compound	system	functional	remark	result
the first intermediate in the aqueous cleavage of the Ga-As bond of GaCl2(H2O)-AsH2 (a cluster model of GaAs) by HCl	3 further explicit waters, etchant at 1 mol/L, its parts already together, a path on which the metal first binds the new group; at this point: with the bond whole and a new group other than water on the metal	ωB97M-V/SMD//B3LYP-D4	-	Ga(central)–As(leaving) Wiberg index 0.94; IAO net charge q(Ga) of the central atom 0.61 e; IAO charge on the leaving As -0.10 e
reaction cyclo[C(CH$_2$CH$_3$)(SiCl)CHCHCHCH]* → cyclo[C(CH$_2$CH$_3$)(Si)CHCHCHCH]* + Cl* on Si-terminated NiSi$_2$(111)	-	RPBE//rev-vdW-DF2	not checked against measurements	reaction energy with each species adsorbed separately -0.04 eV
amorphous oxide with a metal composition of In:Ga:Zn = 1:1:4	Ga atom (neighbours O at 1.84, 1.84 and 1.87 Å; H at 1.61 Å; nearest metal Zn at 3.19 Å; 1.61 Å from the defect) at an O vacancy holding two H (charge 0; as two H on metals; the missing O was bonded to 2 Ga and 1 Zn; nearest metals Zn at 1.9 Å, Ga at 1.9 Å, Ga at 2.1 Å, Ga at 3.0 Å and Ga at 3.1 Å)	LAK on r2SCAN geometries	such values missed their lab check; a learned potential made the glass; includes a lasting rearrangement of the glass	⁷¹Ga C_Q -7.6 MHz; η$_Q$ 0.45
the gas-phase dissociative ionization e⁻ + MoCl4 → MoCl3 + Cl⁺ + 2 e⁻	-	r2SCAN-D4//ωB97X-D3(BJ)	not checked against measurements	thermochemical threshold at 0 K 16.68 eV
Cl substituting for Mo at the (103)[010] symmetric tilt grain boundary in C11b MoSi2	most stable site, one solute atom per 0.99 nm²	r2SCAN	-	closest Cl-Si separation at the solute atom 2.16 Å; atoms-in-molecules (AIM) charge of the Cl solute atom -1.09 e; Voronoi atomic volume of segregated Cl 14.4 Å3
splitting of surface-bound BC into surface-bound B and C atoms on (111)-oriented iridium	-	r2SCAN+rVV10//rev-vdW-DF2	not checked against measurements	reaction energy with each species adsorbed separately -0.47 eV
the reaction CoO(CH2CHCH2)* → Co(CH2CHCH2)* + O* on Co(0001)	-	RPBE//rev-vdW-DF2	this method puts whole depositions too far uphill	reaction energy with each species adsorbed separately 0.19 eV
surface reaction CH$_3$OH(ads) + I(ads) → CH$_3$O(ads) + HI(ads) on Mo(110)	-	optB88-vdW//rev-vdW-DF2	not checked against measurements	reaction energy with each species adsorbed separately 0.85 eV